Computed values

r2SCAN gives Tl3VO4 (space group Imm2) (-0.75% uniaxial strain along [100]) a static ε$_{r}$ of 20.6.
HSE06 predicts that rhombohedral strontium fluorotitanate (space group R$\bar{3}$m) (remark: without LO-TO splitting) has a highest phonon wavenumber at q = 0 (without LO–TO splitting) of 637 cm^-1.
PBEsol gives rhombohedral intermetallic Ca$_{2}$Rh$_{3}$In (space group R$\bar{3}$m) a lowest zone-centre optic mode frequency (negative when imaginary) of 71.59 cm^-1.
PBEsol predicts that trigonal Ca$_{2}$H$_{3}$Br (space group P$\bar{3}$m1) (remark: doubtful: two programs disagree under PBEsol) has a n$_{e}$ − n$_{o}$ of -0.187.